4H-silicon carbide (P63mc), (O_{C} + P_{C}) complex, 4H polytype, charge +1, C1 symmetry, atom: the defect's O, with 2 Si as neighbours; r2SCAN; bond angle θ(Si-O-Si) 140 °
gas-phase EI fragmentation BOCl + e⁻ → [BCl]⁺ + O + 2e⁻; CCSD(T)//ωB97X-D3(BJ) (remark: not checked against measurements); thermodynamic threshold (T = 0 K) 18.06 eV